DFT results

Within r2SCAN+rVV10, the (211) surface plane of Bi2Sb [I4/mmm] is found to have a surface energy of 0.42 J/m2.